Crystal, Case, Method, Remark, Result
"pseudomorphic Si0.5Ge0.5(001)-2×1 on the Si lattice (−2.0% strain), with co-adsorbed H on sites surrounding the reaction site", "reaction Cl* + H* → HCl(g) (recombinative desorption) at neighbouring atoms of two dimers in one row (Si-Cl and Si-H), 2.36 nm² surface cell", r²SCAN+rVV10, this method missed its lab check on barriers; a lower path may exist; one random arrangement of the alloy; the saddle may be that of another motion, "barrier height 3.12 eV; energy barrier of the reverse surface reaction, from adsorbed products 0.15 eV; overall energy barrier including desorption (largest rise from any state to a later one) 3.23 eV"
bare ruthenium(0001), "reaction Hf(NMe2)4 → C8H23HfN4* + H* (by C-H scission; Hf(NMe2)4 = tetrakis(dimethylamido)hafnium) at a full inhibitor layer of 1,3-dimethylimidazol-2-ylidene (bound by IMe → C5H7N2* + ½ H2; 3.8 per nm²), A = 1.57 nm², P = 10 Pa", transition-state theory on rev-vdW-DF2//r²SCAN+rVV10, "not checked against measurements; a higher saddle may lie on the way; a product has no bond to the surface, and might desorb; with estimated vibrations", "log₁₀ of the net reaction rate per surface site (s⁻¹) at 150 °C, side reactions ignored -34.5; log₁₀ of the net reaction rate per surface site (s⁻¹) at 250 °C, side reactions ignored -29.2; log₁₀ of the net reaction rate per surface site (s⁻¹) at 350 °C, side reactions ignored -25.5"
"hydrogenated amorphous silicon carbonitride (a-SiCN:H, 21 at.% H, Si46N32C26H28 cell)", "reaction Si-C + H2O → Si-OH + H-C of one molecule with one Si-C bond, for one 1.92 Å Si–C bond selected for low transition-state energy, attacked Si coordinated by 2 N and 2 C, leaving C by 1 H and 3 Si, at 84°, 111° and 113° to the breaking bond", transition-state theory on r²SCAN+rVV10, "not checked against measurements; the glass is a bond-switching model; other bonds change too; this glass's gap and easiest reactions may be those of defects; the highest of 2 saddles; rough, as the saddle's unstable mode wasn't resolved; a higher saddle may lie on the way; counted from a lower form of the glass; no tunnelling or back reaction", log10(r/s⁻¹) for the per-bond rate r at 400 °C and an equilibrium gas pressure of 1 bar 0.4; log10(r/s⁻¹) for the per-bond rate r at 900 °C and an equilibrium gas pressure of 1 bar 2.0
a-Si3N4 slab terminated by NH2 (4.3 nm⁻²) and NH (4.3 nm⁻²), "tetrakis(dimethylamido)titanium adsorbed on a full inhibitor layer of acetic acid (bound by AcOH + NH2* → C2H3O2* + NH3; 4.3 per nm²), 1.16 nm² supercell", transition-state theory on ωB97M-V//r²SCAN+rVV10, not checked against measurements; one patch of a glass that a learned potential made; the slab has a lower form; with estimated vibrations, "E_a(molecular desorption, 250 °C) in the Arrhenius rate law 0.88 eV; 150 °C rate constant for desorption as the intact molecule, as log10(k/s⁻¹) 8.4; 250 °C rate constant for desorption as the intact molecule, as log10(k/s⁻¹) 10.4; 350 °C rate constant for desorption as the intact molecule, as log10(k/s⁻¹) 11.7"